Calculated properties

The recoil ejection of F from the surface of restructured form of amorphous Al2O3 with F (topmost F, bonded to 1 surface Al atom, initial velocity along the outward normal, 1.11 nm² supercell, T = 0 K) was studied in PBEsol on r2SCAN geometries (remark: not checked against measurements; a learned potential made the glass), where its frozen-atom removal energy (to take neutral F far away with every atom frozen) equals 7.25 eV.
Within r2SCAN+rVV10//rev-vdW-DF2, the reaction Al(CH3CH(CH2)CH3)2* + ZrCl4* → Al(CH3CH(CH2)CH3)2Cl* + ZrCl3* on Al-terminated D023-ZrAl3(110) (remark: this method puts whole depositions too far uphill) is found to have a reaction energy (each species adsorbed separately) of 0.64 eV.
the reaction Hf(N(CH3)2)3(Cp)* + H* → Hf(N(CH3)2)3* + CpH* on Hf/N-terminated HfN(100) was studied in optB88-vdW//rev-vdW-DF2 (remark: this method puts whole depositions too far uphill), where its reaction energy (each species adsorbed separately) equals -0.34 eV.
Within r2SCAN+rVV10, Bi3 cluster adsorbed on clean MgO(100) (energetically best arrangement flat on the substrate) (remark: the flat form isn't level) is found to have a shortest Bi-Bi distance within the cluster of 2.90 Å, a shortest distance to a surface O atom of 2.45 Å, a net Bader charge on the cluster of -0.13 e, a net Hirshfeld spin moment on the cluster of 0.9 μB and an adhesion energy against the free cluster frozen in this shape (positive if bound) of 1.13 eV.
Within transition-state theory on rev-vdW-DF2//r2SCAN+rVV10, the reaction NMe2* → NMe* + CH3* (ligand's decomposition on a metal; following HNMe2 → NMe2* + H) on bare Rh(111) (0.99 nm² cell) (remark: not checked against measurements; its electronic state is in doubt; r2SCAN+rVV10's magnetism here may be an artefact) is found to have a log10 of the rate constant of crossing the barrier in s⁻¹ (100 °C) of -6.6, a log10 of the rate constant of crossing the barrier in s⁻¹ (200 °C) of -2.4, a log10 of the rate constant of crossing the barrier in s⁻¹ (300 °C) of 0.4 and a log10 of the rate constant of crossing the barrier in s⁻¹ (400 °C) of 2.3.
the reaction ScCp2Cl* → ScCp2* + Cl* on Al/Sc-terminated Al3Sc(111) precovered with 6.9 Cl per nm² (A = 2.03 nm²) was studied in harmonic transition-state theory on rev-vdW-DF2 (remark: this method missed its lab check on clean surfaces' barriers; the barrier may be too high, as the path starts above the reactants' lowest state; any barrier to entering the layer is left out; may be too fast, as any rise to the separated fragments isn't counted), where its log10 of the reaction probability per collision from the gas (300 °C, if the layer doesn't block it) equals -4.1.
Within ωB97M-V//r2SCAN+rVV10, CO on the (101) surface of α-cristobalite SiO2 carrying 4.9 OCH3 groups per nm² (molecularly adsorbed at 0.61 per nm²) (remark: not checked against measurements; at best metastable, as a reacted form is lower in r2SCAN+rVV10) is found to have an adsorption energy (negative if bound) of -0.14 eV.
the elementary step Ta(CH3O)3(NH2)(ad) → Ta(CH3O)2(NH2)(ad) + CH3O(ad) on ε-TaN(10-11) terminated by N atoms was studied in harmonic transition-state theory on RPBE//rev-vdW-DF2, where its log10 of the forward rate constant in s⁻¹ (200 °C) equals 5.3, its log10 of the forward rate constant in s⁻¹ (300 °C) equals 6.8, its log10 of the forward rate constant in s⁻¹ (400 °C) equals 7.8 and its log10 of the backward rate constant in s⁻¹ (300 °C, per site at unit coverages) equals 4.4.
Within HSE06, an As monovacancy near the interface of Al2O3-capped, In-terminated InAs(001) (2.0 Å into the InAs from interface 1, the upper cation-terminated (001) face of InAs against Al2O3, site bonded to 4 In) (remark: one site in one model; one charge is only metastable; a nearby site is lower; a lower state of another sort isn't counted; includes a wider rearrangement of the stack; the defect moves or rebonds away from this site; not converged with the cell's size; this method missed its lab check; includes rebonding) is found to have a mass-weighted displacement ΔQ between the charge states (+1/-1) of 26.8 amu^½ Å.
One impact of a neutral 50 eV Ar atom on fluorinated (-111) surface of monoclinic HfO2 with 18.3 fluorine atoms per square nanometer (incident along the normal, on a line that passes 1.88 Å from F 1.8 Å above the top and 1.18 Å from F 1.2 Å above the top, slab at 0 K) was studied in r2SCAN molecular dynamics (remark: not checked against measurements; one trajectory, not a mean), where its kinetic energy of the reflected Ar equals 2.43 eV, its share of its energy that the reflected Ar keeps equals 4.9 %, its kinetic energy of the F ejected from the front equals 2.27 eV, its exit angle of the F ejected from the front (from the normal) equals 4 degrees, its exit angle of the reflected Ar (from the normal) equals 37 degrees and its scattering angle of the reflected Ar (from its incident direction) equals 143 degrees.
Random substitution of aluminum by vanadium in ruthenium aluminide [Pm-3m, #221] (2.8 defects per 100 lattice sites, i.e. 6% of the Al sublattice) was studied in PBEsol, where its typical distance from V to the nearest V equals 4.68 Å, its typical distance from V to the nearest Al equals 2.96 Å, its typical distance from V to the nearest Ru equals 2.55 Å, its typical distance from Al to the nearest Al equals 2.97 Å, its typical distance from Al to the nearest Ru equals 2.57 Å and its typical distance from Ru to the nearest Ru equals 2.97 Å.
Within rev-vdW-DF2, the reaction SiH2I2* → SiH2I* + I* on Ru/Si-terminated CsCl-type RuSi(110) precovered with 5.1 I per nm² (A = 0.97 nm²) (remark: this method missed its lab check on clean surfaces' barriers; the barrier may be too low, as DFT didn't follow the whole path) is found to have an activation barrier from the adsorbed reactant of 0.68 eV, a reverse activation barrier from the separately adsorbed products of 1.08 eV and an energy of the transition state relative to the gas-phase reactant of 0.15 eV.
Within RPBE//rev-vdW-DF2, CHNCH adsorbed on the Pt(111) surface (remark: the same calculation in rev-vdW-DF2 missed its lab check) is found to have a formation energy (against CH4(g), NH3(g) and H2(g)) of 3.98 eV.
Within rev-vdW-DF2, the surface reaction CH3OH(ads) → CH3(ads) + OH(ads) on CO-covered Mo(110) (7.1 CO per nm²) (A = 1.12 nm²) (remark: this method missed its lab check on clean surfaces' barriers; a lower path, on which other bonds change too, may exist; any barrier to entering the layer is left out) is found to have an energy of the transition state relative to the gas-phase reactant of 0.08 eV.
An In atom (bonded to 5 O; 2.32 Å from the defect) at interstitial H (charge -1; as a hydroxyl; nearest metals In at 2.3 Å, In at 2.5 Å, Zn at 2.5 Å, Zn at 2.6 Å and Zn at 2.7 Å) in amorphous mixed oxide of indium, gallium and zinc in the atomic proportions 2:1:3 was studied in r²SCAN (remark: such values missed their lab check, which had only other elements; a learned potential made the glass; metals trap two of the electrons, and in HSE06 such forms are almost never as stable as charge +1), where its quadrupole coupling C_Q of ¹¹⁵In equals 127 MHz and its field-gradient asymmetry η equals 0.56.
Within PBE0-D3(BJ)/SMD//B3LYP-D4, aqueous H2O2/HF oxidation of the edge SiH2-Si bond on an H-terminated Si10 cage representing Si(100) (one-step oxidation mechanism, with 3 additional explicit waters, etchant as a preformed complex at 1 M) (remark: this method missed its lab check) is found to have a Gibbs energy barrier at 25 °C (largest rise from the reactants or any minimum reached first) of 112.1 kJ/mol and a log10 of the Eyring rate per bond in s⁻¹ (25 °C, 1 mol/L of preassociated etchant) of -6.9.
Within RPBE//rev-vdW-DF2, RuOF4* dissociation to RuF4* + O* on F/Ru(0001) with 11.8 F atoms/nm² (A = 1.02 nm²) (remark: the reactant is unbound in this method, so this means little) is found to have an activation barrier from the adsorbed reactant of 3.51 eV.
the gas-phase protolysis Pt(CH3)I(CO)2 + HI → PtI2(CO)2 + CH4 was studied in PW6B95-D3(BJ)//ωB97X-D3(BJ) (remark: the same calculation in ωB97M-V missed its lab check on activation energies), where its activation enthalpy at 298 K (from separated reactants, singlet path) equals 86.8 kJ/mol.
Within PBEsol, the band of the Ge-B stretch of BH2 bonded to Ge and Si (mixed with the wag of BH2 bonded to Ge and Si; bend of SiH bonded to B and two Si; the higher in wavenumber of 2 such; one mode per cell) at the reacting site after the step BH3(g) → BH2* + H* (at the two atoms of one dimer (bare Si and bare Ge)) on otherwise H-passivated Si(001)-(2×1) surface (simulation cell of 2.4 nm²) (remark: not checked against measurements; other bonds also changed, which the equation doesn't show; the product may have lower forms; rough, from few k-points) is found to have an infrared intensity (per cell, summed over both in-plane directions) of 32 km/mol.
The reaction O-Sn(tBu)(NMe2)2* + H2O → O-Sn(tBu)(NMe2)(OH)* + HNMe2 (co-reactant's ligand exchange; following O-H* + Sn(tBu)(NMe2)3 → O-Sn(tBu)(NMe2)2* + HNMe2; the grafted Sn is bonded to one O of the surface) on hydroxylated In2O3 (bixbyite) (111), 3.4 bridging OH/nm^2 (surface supercell of 1.78 nm²) was studied in RPBE//r2SCAN+rVV10 (remark: r2SCAN+rVV10 missed its lab check on barriers; a higher saddle may lie on the way), where its activation barrier (from the adsorbed state) equals 0.86 eV, its transition-state energy (relative to the separated reactants) equals 0.48 eV and its reverse barrier (from the adsorbed products) equals 0.46 eV.
H3PO4 attack on a Si(OSiH3)2(OCH3)-OSiH3 cluster representing SiO2 with Si–O bond rupture in aqueous medium (associative attack at 1 molar etchant, with 3 more water molecules included explicitly) was studied in ωB97M-V/C-PCM//B3LYP-D4 (remark: this method missed its lab check), where its Gibbs energy of the reactant complex relative to the separated reactants (25 °C) equals 26.6 kJ/mol, its Gibbs energy of the first transition state relative to the separated reactants (Si-O forms, 25 °C) equals 55.3 kJ/mol, its Gibbs energy of the first intermediate relative to the separated reactants (adduct, 25 °C) equals 50.3 kJ/mol, its Gibbs energy of the second transition state relative to the separated reactants (H transfer, 25 °C) equals 76.2 kJ/mol, its Gibbs energy of the second intermediate relative to the separated reactants (adduct, 25 °C) equals 66.2 kJ/mol and its Gibbs energy of the third intermediate relative to the separated reactants (adduct, 25 °C) equals 76.4 kJ/mol.
the vapor-phase ligand metathesis of RhHCl2 with BH3 giving RhH2Cl and BH2Cl was studied in collision theory for hard spheres 5 Å across (remark: not checked against measurements; no saddle was found, and the real rate may be far lower; needs a change of spin, so may be far slower), where its log10 of an upper bound on the rate constant in cm³ molecule⁻¹ s⁻¹ (100 °C, singlet path, high-pressure limit) equals -9.2, its log10 of an upper bound on the rate constant in cm³ molecule⁻¹ s⁻¹ (200 °C, singlet path, high-pressure limit) equals -9.2, its log10 of an upper bound on the rate constant in cm³ molecule⁻¹ s⁻¹ (300 °C, singlet path, high-pressure limit) equals -9.1 and its log10 of an upper bound on the rate constant in cm³ molecule⁻¹ s⁻¹ (400 °C, singlet path, high-pressure limit) equals -9.1.
A C atom (in C2H5Al; bonded to 2 H, C and Al) of the adsorbed product of the step O-H* + O-AlEt2* → (O)2AlEt* + C2H6 (earlier: AlEt3 monomer binds at O-H and loses Et as C2H6) on amorphous Ta2O5 with 4.7 OH per nm² (coverage 0.79 per nm²) was studied in HSE06 ΔSCF on r2SCAN+rVV10 geometries (remark: not checked against measurements; one small patch, and a learned potential made the glass; the surface is metastable, as it has a lower form; the product may have lower forms), where its core-level C 1s binding-energy shift (relative to C bonded to 2 H, C and Al in gaseous AlEt3) equals -1.15 eV.
The reaction OH* + H* → O* + H2(g) (elimination from an adsorbed fragment; the group's H leaves with the other site's H) at two neighbouring top atoms (In-OH and In-H) on (0001) surface of InN, hydrogen-terminated away from the reaction site (three-quarters of the surface atoms H-terminated, A = 1.30 nm² per cell) was studied in r2SCAN+rVV10 (remark: the surface rearranged as it relaxed), where its H-H distance at the transition state (a bond that the reaction forms) equals 0.88 Å, its O-H distance at the transition state (a bond that the reaction breaks) equals 1.48 Å, its In-H distance at the transition state (a bond that the reaction breaks) equals 2.09 Å and its lower bound on the transition state's imaginary frequency equals 816 cm-1.
A C atom (bonded to 1 H at 1.09 Å and 3 Si at 1.86 to 1.87 Å; bonded to the added H; 0.7 Å into the 4H-SiC from the interface) at a Si vacancy with added 2 H (charge 0; 2.1 Å into the 4H-SiC from the interface) in a stack of SiO2 film on (11-20)-oriented 4H-SiC was studied in HSE06 ΔSCF (remark: atoms' shifts narrowly missed their lab check; one small model of the interface), where its core-level C 1s binding-energy shift (relative to the same atom without the defect) equals 0.10 eV.
Within CCSD(T)//ωB97X-D3(BJ), the insertion channel of the gas-phase SiF2 + CrO2Cl2 reaction leading to CrO2(SiClF2)Cl (remark: the same calculation in ωB97M-V missed its lab check on transition metals' reaction enthalpies; a species has a lower, rearranged form) is found to have a reaction enthalpy at 298 K of -181.9 kJ/mol.
Within r²SCAN, S migration by the interstitial mechanism in rutile GeO2 [P42/mnm] (path: the lowest for long-range travel along one line, charge 0) (remark: a rival form or path lies close; not checked against measurements) is found to have a migration barrier at a hydrostatic volume change of -1.5% of 0.756 eV, a migration barrier at a hydrostatic volume change of +1.5% of 0.843 eV, a migration barrier at -2% biaxial strain in the (001) plane of 0.510 eV, a migration barrier at +2% biaxial strain in the (001) plane of 1.058 eV, a migration barrier at -1% strain under uniaxial stress along [100] in the most favourable orientation of 0.852 eV and a migration barrier at +1% strain under uniaxial stress along [100] in the most favourable orientation of 0.923 eV.
Within TASK on r2SCAN geometries, Si-substituted α-Ga2O3 (R-3c) ([Si] = 2.6×10²¹ cm⁻³, 6.25% of Ga sites) (periodic dopants in the neutral charge state, lattice vectors of the r2SCAN-relaxed undoped host, spin-orbit effects omitted) (remark: the same calculation in HSE06 missed its lab check) is found to have a theoretical change in the band gap on doping (between the host-like band edges) of -0.161 eV.
interstitial W in amorphous GeS2 (defect charge +3, EF at mid-gap, mean over cells (lowest-energy site in each)) was studied in PBEsol on r2SCAN geometries (remark: not checked against measurements; a learned potential made the glass; charge or spin leaves the guest in some cells; the guest binds to a flaw of the glass in some cells), where its solution energy (against bulk W) equals 2.30 eV and its solution energy (against a free W atom) equals -6.84 eV.
An O atom (bonded to 1 In and 2 Ga; 2.52 Å from the defect) at interstitial H (charge -1; as H on metal; nearest metals Ga at 1.7 Å, Ga at 1.9 Å, In at 3.3 Å, Ga at 3.4 Å and Ga at 3.4 Å) in amorphous ternary oxide containing indium and gallium in a mole ratio of 1 to 2 was studied in r²SCAN (remark: such values missed their lab check; a learned potential made the glass; usually not the lowest form at this charge), where its quadrupole coupling C_Q of ¹⁷O equals 5.82 MHz and its field-gradient asymmetry η equals 0.21.
Solute Ta atoms in molybdenum monocarbide [P-6m2, #187] (chemical-potential range limited by precipitation of the pure elements or by vacancies forming spontaneously, without other compounds as competing phases) was studied in optB86b-vdW on r2SCAN geometries (remark: not checked against measurements; this route is in doubt), where its equilibrium activation energy of diffusion as an interstitial, from its most stable site (Mo-rich) equals 12.50 eV and its equilibrium activation energy of diffusion as an interstitial, from its most stable site (C-rich) equals 12.95 eV.
an N vacancy near the Si2N2O-on-Si(001) interface after H addition to the defect (distance from interface 1 into the Si: 0.2 Å) was studied in TASK (remark: one site in one model; one charge is only metastable; the defect moves or rebonds away from this site; includes a wider rearrangement of the stack; the same calculation in HSE06 missed its lab check), where its transition level above valence band of Si (+1/0) equals -0.80 eV.